{"formula": "MnNi3Zn4", "sg": "Immm", "xc": "r2SCAN meta-GGA", "Bader partial charge averaged over Mn sites [e]": 0.64, "Bader partial charge averaged over Ni sites [e]": -0.37, "Bader partial charge averaged over Zn sites [e]": 0.11}
{"formula": "Pd8InSb2", "sg": "Cm", "xc": "r2SCAN meta-GGA", "Bader partial charge averaged over Pd sites [e]": -0.26, "Bader partial charge averaged over In sites [e]": 0.78, "Bader partial charge averaged over Sb sites [e]": 0.65}
{"formula": "tetragonal Ba3Sn2", "sg": "No. 96", "xc": "r2SCAN meta-GGA", "Bader partial charge averaged over Ba sites [e]": 1.11, "Bader partial charge averaged over Sn sites [e]": -1.66}
{"formula": "hexagonal Sc2WB6", "sg": "No. 191", "xc": "r2SCAN meta-GGA", "Bader partial charge averaged over Sc sites [e]": 1.55, "Bader partial charge averaged over W sites [e]": 1.09, "Bader partial charge averaged over B sites [e]": -0.70}
{"formula": "orthorhombic YMoN2", "sg": "No. 62", "xc": "r2SCAN meta-GGA", "Bader partial charge averaged over Y sites [e]": 1.96, "Bader partial charge averaged over Mo sites [e]": 1.33, "Bader partial charge averaged over N sites [e]": -1.64}
{"formula": "hexagonal Cs4Rb2BiAs", "sg": "No. 187", "xc": "r²SCAN+rVV10", "Bader partial charge averaged over Cs sites [e]": 0.62, "Bader partial charge averaged over Rb sites [e]": 0.66, "Bader partial charge averaged over Bi sites [e]": -1.87, "Bader partial charge averaged over As sites [e]": -1.92}
{"formula": "K2CoF6", "sg": "Fm-3m", "xc": "r²SCAN+U", "Bader partial charge averaged over K sites [e]": 0.91, "Bader partial charge averaged over Co sites [e]": 1.98, "Bader partial charge averaged over F sites [e]": -0.63}
{"formula": "orthorhombic MgAu3Al", "sg": "No. 47", "xc": "r2SCAN meta-GGA", "Bader partial charge averaged over Mg sites [e]": 1.62, "Bader partial charge averaged over Au sites [e]": -1.23, "Bader partial charge averaged over Al sites [e]": 2.06}
{"formula": "Hg2CdSe3", "sg": "Cc", "xc": "r²SCAN+rVV10", "Bader partial charge averaged over Hg sites [e]": 0.43, "Bader partial charge averaged over Cd sites [e]": 0.80, "Bader partial charge averaged over Se sites [e]": -0.56}
{"formula": "orthorhombic KBeMnS3", "sg": "No. 63", "xc": "r2SCAN meta-GGA", "Bader partial charge averaged over K sites [e]": 0.84, "Bader partial charge averaged over Be sites [e]": 1.67, "Bader partial charge averaged over Mn sites [e]": 1.36, "Bader partial charge averaged over S sites [e]": -1.29}
{"formula": "triclinic WPd7Pt4", "sg": "No. 2", "xc": "r2SCAN meta-GGA", "Bader partial charge averaged over W sites [e]": 1.33, "Bader partial charge averaged over Pd sites [e]": -0.03, "Bader partial charge averaged over Pt sites [e]": -0.28}
{"formula": "tetragonal VNi14Ga", "sg": "No. 123", "xc": "r2SCAN meta-GGA", "Bader partial charge averaged over V sites [e]": 1.13, "Bader partial charge averaged over Ni sites [e]": -0.12, "Bader partial charge averaged over Ga sites [e]": 0.48}
{"formula": "monoclinic RaEu2F8", "sg": "No. 12", "xc": "r2SCAN meta-GGA", "Bader partial charge averaged over Ra sites [e]": 1.79, "Bader partial charge averaged over Eu sites [e]": 2.32, "Bader partial charge averaged over F sites [e]": -0.80}
{"formula": "AgSiTeO6", "sg": "C2/c", "xc": "r2SCAN meta-GGA", "Bader partial charge averaged over Ag sites [e]": 1.16, "Bader partial charge averaged over Si sites [e]": 3.32, "Bader partial charge averaged over Te sites [e]": 3.44, "Bader partial charge averaged over O sites [e]": -1.32}
{"formula": "monoclinic Mg2SnNb2O8", "sg": "No. 15", "xc": "r2SCAN meta-GGA", "Bader partial charge averaged over Mg sites [e]": 1.76, "Bader partial charge averaged over Sn sites [e]": 1.59, "Bader partial charge averaged over Nb sites [e]": 2.81, "Bader partial charge averaged over O sites [e]": -1.34}
{"formula": "hexagonal Sr3InN3", "sg": "No. 176", "xc": "r2SCAN meta-GGA", "Bader partial charge averaged over Sr sites [e]": 1.44, "Bader partial charge averaged over In sites [e]": 0.93, "Bader partial charge averaged over N sites [e]": -1.75}